First-principles data

r2SCAN shifted to the HSE06 gap predicts that CaHfO3 (Cmcm) has a refractive index at long wavelengths of 1.95, an electronic permittivity of 3.82, a refractive index at 589 nm of 1.99, a birefringence at long wavelengths of 0.014, a birefringence at 589 nm of 0.016 and a Abbe number of 44.
r2SCAN+rVV10 shifted to the HSE06 gap predicts that Cs3MnZr7Cl20 (R-3c) has a refractive index at long wavelengths of 2.12, an electronic permittivity of 4.51, a refractive index at 589 nm of 2.27, a birefringence at long wavelengths of 0.015, a birefringence at 589 nm of 0.016 and an onset of direct absorption at 1 per μm of 2.63 eV.
In the lab, HfO2 (phase not stated) shows a refractive index of 1.95 (infrared) and an electronic permittivity of 4 (from refractive index squared). r2SCAN shifted to the HSE06 gap gives orthorhombic HfO2 (No. 31) a refractive index at long wavelengths of 2.09, an electronic permittivity of 4.38, a refractive index at 589 nm of 2.13, a birefringence at long wavelengths of 0.051, a birefringence at 589 nm of 0.053 and a Abbe number of 50.
r2SCAN+rVV10 shifted to the HSE06 gap gives monoclinic Rb2AgHCl6 (No. 14) a refractive index at long wavelengths of 2.12, an electronic permittivity of 4.51, a refractive index at 589 nm of 3.48, a birefringence at long wavelengths of 0.341, a birefringence at 589 nm of 1.272 and an onset of direct absorption at 1 per μm of 1.99 eV.